Within r2SCAN+rVV10, O/Cl:Ge(100)-(2×1) (one Cl on every dimer atom, 3.1 O nm⁻²) (1.28 nm² supercell) (remark: a rebuilt layer, which a real surface needn't reach; this method missed its lab check on level shifts) is found to have a shift of the vacuum level from the unmodified surface, relative to the potential deep in the slab of 0.10 eV.